Computed values

cesium rubidium gallium fluoride CsRb2GaF6 in P-1 | HSE06 (remark: doubtful: it includes the strain energy of another functional's geometry) | E_mix (ref. Rb3GaF6 and Cs3GaF6, both P-1) 16.84 meV per atom